Simulation summary

With one-shot HSE06 on r²SCAN+rVV10 orbitals and geometries, we obtain for an unsupported (101) nanosheet comprising 6 cationic layers of t-HfO₂ (P42/nmc) (Sc in the cation layer nearest the surface, 2 Sc-for-Hf substitution and 1 missing O per 45 Å² cell, nothing adsorbed, axes of the 3.6 × 3.6 × 5.2 Å cell) (remark: the same calculation in r2SCAN+rVV10 missed its lab check; includes the doped film's leaving its phase; includes the doped film's leaving its phase with the dopants in the middle) a segregation energy from the film's middle (negative if favorable) of -0.370 eV per Sc.